With DFT-PBE, we obtain for Pb2SnTiO6 in P4mm a mean electron effective mass of 0.46 m_e.